Computed values

crystal  symmetry  theory  result  measured
monoclinic Co(OH)₃  P2₁  r2SCAN+U+rVV10  magnetization M 0.00 Bohr magnetons per atom  -
monoclinic Mn₅ZrSi₈O₂₄  P2  r2SCAN+U+rVV10  mass density 3.74 g cm⁻³; energy relative to competing phases 52 meV/atom  -
tetragonal ferric arsenate (FeAsO₄)  I4̄  DFT-PBE  mass density 2.85 g cm⁻³; cohesive energy E_c 4.60 eV/atom  FeAsO4 (monoclinic, P21/c): density 4.32 g/cm³ (single crystal, specific gravity)
monoclinic Rb₂CdI₄  P2₁/m  DFT-HSE06  calculated band gap E_g 3.78 eV  -